DFT results

formula  case  functional  remark  log10 of the rate constant from the adsorbed state in s⁻¹ at 250 °C
methylated amorphous SiO2 as a model for SiOCH, with 2.8 Si–CH3 nm⁻² and 1.4 OH nm⁻²  reaction AlH3(NMe3) → AlH3* + NMe3 (AlH3(NMe3) = trihydrido(trimethylamine)aluminium), 1.45 nm² cell, gas at 10 Pa  transition-state theory on HSE06-D3(BJ)//r2SCAN+rVV10  r2SCAN+rVV10 missed its lab check on sticking probabilities; one patch of a glass that a learned potential made; the saddle may be that of another motion; the slab may have a lower form; with estimated vibrations  3.6
clean (110) surface of tungsten  reaction [C2H5O]* + Hf(OtBu)4 → OtBu* + [C2H5O]Hf(OtBu)3 (Hf(OtBu)4 = tetrakis(tert-butoxo)hafnium) at a full inhibitor layer of ethanol (bound by EtOH → C2H5O* + ½ H2; 6.7 per nm²), less one molecule per cell,, 1.48 nm² cell, gas at 10 Pa  transition-state theory on rev-vdW-DF2//r2SCAN+rVV10  not checked against measurements; from a constrained structure, not a true saddle; the reference layer relaxed to a lower form; with estimated vibrations  -37.9
a-HfO2 with a surface OH coverage of 6.7 per nm²  reaction O-H* + Hf(NMe2)4 → O-Hf(NMe2)3* + HNMe2 (Hf(NMe2)4 = tetrakis(dimethylamido)hafnium) at a full inhibitor layer of benzenethiol (bound by PhSH + OH* → C6H5S* + H2O; 4.2 per nm²), 1.19 nm² cell, gas at 10 Pa  transition-state theory on optB88-vdW//r2SCAN+rVV10  not checked against measurements; from a constrained structure, not a true saddle; one patch of a glass that a learned potential made; with estimated vibrations  -19.3
clean (0001) surface of ruthenium  reaction [C5H14NSi]* + Ta(NtBu)(NMe2)3 → NMe2* + [C5H14NSi]Ta(NtBu)(NMe2)2* (Ta(NtBu)(NMe2)3 = (tert-butylimido)tris(dimethylamido)tantalum) at a full inhibitor layer of (dimethylamino)trimethylsilane (bound by SiMe3(NMe2) → SiC5H14N* + ½ H2; 1.9 per nm²), 1.57 nm² cell, gas at 10 Pa  transition-state theory on optB88-vdW//r2SCAN+rVV10  not checked against measurements; from a constrained structure, not a true saddle; with estimated vibrations  -15.7
β-Si3N4(0001) with 6.0 OH/nm² and 6.0 NH/nm²  reaction O-H* + Hf(MeCp)2Me2 → O-Hf(MeCp)Me2* + MeCpH (Hf(MeCp)2Me2 = dimethylbis(methylcyclopentadienyl)hafnium), 1.50 nm² cell, gas at 10 Pa  transition-state theory on rev-vdW-DF2//r2SCAN+rVV10  this method missed its lab check on sticking probabilities; a lower path may exist; the slab has a lower form; with estimated vibrations  -2.8
a-Al2O3 with a surface OH coverage of 7.2 per nm²  reaction [C6H6N]* + Ru(tmm)(CO)3 → [C6H6N]Ru(tmm)(CO)2* + CO (Ru(tmm)(CO)3 = tricarbonyl(trimethylenemethane)ruthenium) at a full inhibitor layer of aniline (bound by aniline + OH* → C6H6N* + H2O; 4.5 per nm²), 1.11 nm² cell, gas at 10 Pa  transition-state theory on ωB97M-V//r2SCAN+rVV10  not checked against measurements; from a constrained structure, not a true saddle; one patch of a glass that a learned potential made; the slab has a lower form; with estimated vibrations  -56.0